DFT results

r2SCAN meta-GGA predicts that Al6Ga8Zn (space group P-3, No. 147) has a colour CIELAB (L*) of 92, a colour CIELAB (a*) of 1, a colour CIELAB (b*) of 0.00 and a colour CIELAB (C*) of 1.